Simulation summary

- clean rutile SnO2(110), ordered monolayer of the carboxylic acid C7H5F9O2 (R-COOH → RCOO* + H*, R = 1H,1H,2H,2H-perfluorohexyl, H* on a surface anion): optB88-vdW on rev-vdW-DF2 geometries (remark: not checked against measurements; sensitive to the slab's thickness; a small difference, which magnifies errors) reaction energy per additional molecule as coverage goes from 1.86 to 2.33 nm⁻² (negative if favourable) -3.2 eV, reaction energy per additional molecule as coverage goes from 2.33 to 3.11 nm⁻² (negative if favourable) -2.3 eV
- Si(110), with one H on each top Si atom, ordered monolayer of the alkene C6H12 (Si-H* + R-CH=CH2 → Si-CH2CH2R*, R = butyl): BEEF-vdW on rev-vdW-DF2 geometries (remark: not checked against measurements; a small difference, which magnifies errors) reaction energy per additional molecule as coverage goes from 3.19 to 4.79 nm⁻² (negative if favourable) -1.5 eV